First-principles data

Q: What does ωB97M-V//ωB97X-D3(BJ) give for the gas-phase dissociative ionization e⁻ + Si(NMe2)2(OEt) → Si(NMe2)(OEt) + NMe2⁺ + 2 e⁻ (remark: not checked against measurements; a ground state's spin is unsure; the ion is taken intact, though it has a lower isomer)?
A: The 0 K thermochemical threshold energy is 10.55 eV.